Simulation summary

We ran r2SCAN meta-GGA on an interstitially incorporated O2 molecule in amorphous-phase InGaZnO4 (charge -1, as a superoxide ion, with O bonded to In at 2.43 Å, In at 2.62 Å, and O bonded to Ga at 2.10 Å, Zn at 2.16 Å) (remark: a learned potential made the glass) and found that its r(O–O) is 1.316 Å, its highest harmonic vibrational frequency of the defect atoms (host fixed) is 1181 cm⁻¹ and its average net Bader charge on that O is -0.41 e.
We ran transition-state theory on r²SCAN+rVV10 on MoCl5 adsorbed on a full inhibitor layer of dichlorodimethylsilane (bound by SiMe2Cl2 + H* → SiC2H6Cl* + HCl; 2.8 per nm²) on amorphous SiO2 surface bearing 4.1 OH groups per nm² (1.45 nm² cell) (remark: not checked against measurements; one patch of a glass that a learned potential made; the slab has a lower form; with estimated vibrations) and found that its log10 k_des (k_des in s⁻¹) for desorption of the intact molecule at 250 °C is 12.9.